{"formula": "γ-lithium iodate", "xc": "DFT-r2SCAN", "remark": "signs depend on the cell's orientation", "piezoelectric constant e15 [C/m²]": 0.71, "piezoelectric constant e24 [C/m²]": 0.79, "piezoelectric constant e31 [C/m²]": 0.54, "piezoelectric constant e32 [C/m²]": 0.45, "piezoelectric constant e33 [C/m²]": 0.70}
{"formula": "N-niobium(V) oxide", "case": "holes", "xc": "HSE06 + spin-orbit coupling", "remark": "The holes are so heavy that they may hop rather than move in bands, which the calculation assumes", "Seebeck coefficient at 900 K and a carrier concentration of 1e+18 cm⁻³ [μV/K]": 787, "Seebeck coefficient at 900 K and a carrier concentration of 1e+19 cm⁻³ [μV/K]": 589, "Seebeck coefficient at 900 K and a carrier concentration of 1e+20 cm⁻³ [μV/K]": 390, "Seebeck coefficient at 900 K and a carrier concentration of 1e+21 cm⁻³ [μV/K]": 189}